Ce(AsO4)F in Pnma
functional: DFT (r2SCAN)
mean Bader charge (Ce): 2.59 e
mean Bader charge (As): 2.88 e
mean Bader charge (O): -1.19 e
mean Bader charge (F): -0.72 e